Computed values

r2SCAN+rVV10 gives PtTi2Se6 (space group C2/m) a L* (CIELAB colour) of 67, a CIELAB a* (+ red, − green) of 1, a CIELAB b* of -1 and a chroma in the CIE L*a*b* colour space of 2.
r2SCAN+U gives monoclinic PbNiCo3O8 (space group C2/m) a 11 component of the elastic stiffness tensor in Voigt notation of 287 GPa, a 12 component of the elastic stiffness tensor in Voigt notation of 85.8 GPa, a 13 component of the elastic stiffness tensor in Voigt notation of 62.7 GPa, a 22 component of the elastic stiffness tensor in Voigt notation of 289 GPa, a 23 component of the elastic stiffness tensor in Voigt notation of 63.0 GPa and a 33 component of the elastic stiffness tensor in Voigt notation of 179 GPa.